Simulation summary

Within PBEsol, LaCuO2 [P63/mmc] is found to have an electron effective mass of 0.83 m₀.